Task: estimate the ωB97M-V//r2SCAN+rVV10 result for the reaction BH3(g) + H* → BH2* + H2(g) (exchange with a surface group; the two bonds swap partners) at a surface Ge atom next to Ge on H-covered Si(001)-2×1 (2.36 nm² cell) (remark: not checked against measurements).
Answer: energy of reaction between isolated reactants and isolated products -0.03 eV